Ge₃InLa₂Pd₄ in P4̄m2
functional: r²SCAN
lattice parameter along the a axis: 4.377 Å
unit-cell parameter c: 10.55 Å

AuNb₃Ta₂ in Cmmm
functional: HSEsol
cell volume per atom: 17 A^3/atom

Br₅ClCs₂W in I4mm, substitutional Rb impurity at the Cs site (RbCs), 1/8 substitution
functional: r²SCAN
lattice parameter along the a axis: 7.562 Å
unit-cell parameter c: 10.64 Å
doped-site bond distance d_avg, averaged over the 12 nearest neighbours: 3.738 Å
volumetric strain based on volume per atom: -0.917 %

As₆BGa₃In₂ in Pmm2
functional: HSE06
calculated largest gap near EF: 0.748 eV
calculated ε(lowest unoccupied) − ε(highest occupied): 0.748 eV